Calculated properties

| formula | case | theory | remark | result |
|---|---|---|---|---|
| Ce-doped polar orthorhombic HfO$_2$ (Pca2₁) with Ce on 25% of cation sites | stress-free, one quasi-random Hf24Ce8O64 cell | hybrid DFT (HSE06) | - | mean static relative permittivity at constant strain 26.8; long-axis (a) static dielectric constant, strain-clamped 22.2; ε$_{22}$(0), electronic plus ionic, at fixed strain 27.1; ε$_{33}$^S (static, polar axis c) 31.0 |
| monoclinic (P21/c) ZrO2 with N on 3.12% of the anion sites and H on 3.12% of the anion sites | stress-free, Zr32O60N2H2 cell | DFT-LDA | - | mean static relative permittivity at constant strain 19.2; minimum principal value of the static relative permittivity tensor at fixed strain 16.2; middle principal static relative permittivity at fixed strain 20.1; highest principal static k value at fixed strain 21.2 |
| perovskite-phase CaTiO$_3$ with Mg occupying 1 of the Ca sites in 8 formula units | stress-free, space group Pm, pseudocubic axes a ≤ b ≤ c, single domain at 0 K and fixed strain | DFT (PBEsol) | the same calculation in r2SCAN+rVV10 missed its lab check; the cell is polar, so this may be a frozen ferroelectric's response; r2SCAN+rVV10 overestimates undoped CaTiO3's permittivity | avg. static dielectric constant κ 171; static ε$_r$ (E ∥ a) 207; zero-frequency dielectric constant for E ∥ b 236; ε$_c$(0) 69.5 |
| P21/c ZrO$_2$ with 6.25% of the cations replaced by Ga, charge-balanced by O vacancies at 1.56% site concentration | clamped to the polar phase's (001) plane at +1% biaxial strain, in its own lowest orientation, one quasi-random Zr30Ga2O63 cell | DFT (r2SCAN) | not checked against measurements | mean static relative permittivity at constant strain 19.5; strain-clamped static permittivity along the film normal, with both the long axis and the twofold axis in the plane of the film 22.3; ⟨ε$_∞$⟩ 4.77; minimum principal value of the static relative permittivity tensor at fixed strain 16.4; middle principal static relative permittivity at fixed strain 19.6; highest principal static k value at fixed strain 22.5 |